compound; symmetry; theory; elastic shear modulus [GPa]; Young modulus [GPa]
LiDy2Rh; Fm-3m; PBEsol; 31; 83